formula	space group	system	theory	BEEF-vdW ensemble spread in ΔE_ads(NH3) [eV]
Mo-Zn compound MoZn7	Fm-3m	(111)-oriented surface, slab: large	the study of adsorption in BEEF-vdW (on RPBE's structures)	0.20